| compound | symmetry | system | measured | functional | remark | surface energy per unit area [J/m^2] |
|---|---|---|---|---|---|---|
| CoNiGeSi(100) surface | P2$_1$ | 4.5 Å film | - | GGA-PBEsol | - | 1.21 |
| LiAlO$_2$(001) surface | P4$_1$2$_1$2 | 9.4 Å film | - | LAK | doubtful: it includes the strain energy of another functional's geometry | 1.88 |
| GaAlP2 | I-42d | (110) surface, 5.8 Å film | - | r2SCAN+D3(BJ) | - | 1.19 |
| delafossite PtCoO$_2$(11$\bar{2}$0) surface | - | 7.0 Å film | - | r2SCAN+rVV10 | doubtful: it includes the strain energy of another functional's geometry | 2.28 |
| ordered Ta$_{0.5}$Nb$_{0.5}$C(11$\bar{2}$0) surface | R$\bar{3}$m | 9.4 Å film | - | GGA-PBE | doubtful: it includes the strain energy of another functional's geometry | 3.21 |
| GaAs(110) surface | - | 16.3 Å film | surface energy = 0.86 J/m² (zinc-blende, (110) face) | DFT-LDA | - | 0.81 |
| Ta$_2$CrSi$_6$(001) surface | C222 | 6.5 Å film | - | GGA-PBE | doubtful: it includes the strain energy of another functional's geometry | 2.26 |
| PdSeS(010) surface | Pca2$_1$ | 5.9 Å film | - | r²SCAN | - | 0.34 |
| BaSrGa3Al | P3m1 | (11-20) surface, 8.8 Å film | - | PET-OMAD-S (machine-learned potential) | - | 0.78 |
| beta-Si3N4 | P63/m | (0001) surface, 4.4 Å film | Si3N4 (phase not stated): mean surface energy = 1.8 J/m² (powder, clean, not oxidised) | vdW-DF-cx | doubtful: it includes the strain energy of another functional's geometry | 3.28 |
| CdSnP2 | R3m | (11-20) surface, 6.2 Å film | - | vdW-DF-C09 | doubtful: it includes the strain energy of another functional's geometry | 0.77 |
| ε-Ti$_2$N(001) surface | P4$_2$/mnm | 7.5 Å film | - | PET-OMAD-S (machine-learned potential) | - | 2.72 |
| GaVC₂ | No. 186 | (112̄0)-oriented surface, 8.2 Å film | - | WC | doubtful: it includes the strain energy of another functional's geometry | 2.06 |
| Ti$_2$MnCo(110) surface | P4/mmm | 4.2 Å film | - | GGA-PBEsol | doubtful | 2.58 |
| YInTeSe(11$\bar{2}$0) surface | R3m | 8.4 Å film | - | AM05 | doubtful: it includes the strain energy of another functional's geometry | 0.51 |
| hexagonal Y2O2S | P-3m1 | (11-20) surface, 3.8 Å film | - | DFT-LDA | doubtful: it includes the strain energy of another functional's geometry | 1.31 |